DFT results

[r2SCAN] (11-22)-oriented trigonal Ba1 O6 Ru2 surface [P-31m, trigonal]: surface energy σ = 0.8 J/m2
[r²SCAN+rVV10] (101)-oriented tetragonal Br4 Li1 Tl1 surface [I-4, tetragonal] (remark: may be polar): surface energy σ = 0.2 J/m2
[PBEsol] (111)-oriented cubic Rh2 Si1 surface [Fm-3m, cubic]: surface energy σ = 2.0 J/m2
[r2SCAN] (100)-oriented cubic titanium sesquioxide surface [Im-3m, cubic]: surface energy σ = 0.8 J/m2
[r2SCAN] (100)-oriented orthorhombic Mo1 N3 Na3 surface [Cmc2_1, orthorhombic]: surface energy σ = 0.7 J/m2
[r²SCAN+rVV10] (201)-oriented orthorhombic S7 Sn2 Sr3 surface [Pbam, orthorhombic]: surface energy σ = 0.7 J/m2
[r2SCAN] (10-11)-oriented rhombohedral Co3 Ir1 S8 Zn2 surface [R-3m, rhombohedral], spin polarization neglected: surface energy σ = 1.1 J/m2
[r2SCAN] (0001)-oriented rhombohedral Ba2 I1 Sb1 surface [R-3m, rhombohedral]: surface energy σ = 0.3 J/m2
[r²SCAN+rVV10] NbS3-HP [P21/m], (100) surface: surface energy σ = 0.3 J/m2
[r2SCAN] (20-1)-oriented triclinic Bi6 O12 Ru1 surface [P-1, triclinic]: surface energy σ = 0.5 J/m2
[r2SCAN] (301)-oriented tetragonal Fe4 Ga1 Ni1 Pt2 surface [I4/mmm, tetragonal]: surface energy σ = 2.1 J/m2
[r²SCAN+rVV10] (101)-oriented tetragonal Ag2 Hg1 Sn1 Te4 surface [I-42m, tetragonal] (remark: perhaps lowered by a distortion): surface energy σ = 0.4 J/m2
[r2SCAN] Ca2SiO4 [I-42d], (101) surface (remark: may be polar): surface energy σ = 1.5 J/m2
[r2SCAN] (111)-oriented wolframite-type indium vanadate surface: surface energy σ = 0.8 J/m2
[r²SCAN+rVV10] La3AlO [Pm-3m], (221) surface: surface energy σ = 1.2 J/m2
[r2SCAN] (011)-oriented triclinic As4 Ga7 Ge1 Ni12 surface [P1, triclinic], spin polarization neglected: surface energy σ = 1.5 J/m2